r2SCAN run on Ca2MgWN4 [#31] (remark: signs depend on the cell's orientation) finished: ions' part of the Pockels coefficient (r33) = 0.67 pm/V, ions' part of the Pockels coefficient (r13) = -0.40 pm/V, ions' part of the Pockels coefficient (r23) = -0.37 pm/V, ions' part of the Pockels coefficient (r51) = -0.15 pm/V, ions' part of the Pockels coefficient (r42) = 0.03 pm/V